CuPt-ordered In<sub>0.5</sub>Al<sub>0.5</sub>P, bands: hse06, direction: fastest, kelvin: 300, field: 20, length: 50 by ensemble Monte Carlo (on r2SCAN's valleys corrected by HSE06) → electron mobility parallel to the electric field (Monte Carlo) 490 cm2/V·s
chalcopyrite BeSiAs<sub>2</sub>, bands: hse06, direction: fastest, kelvin: 300, field: 100, length: 50, screening: 0.0192 by ensemble Monte Carlo (on r2SCAN's valleys corrected by HSE06, with an input set by hand) (remark: with an input chosen by hand) → electron mobility parallel to the electric field (Monte Carlo) 530 cm2/V·s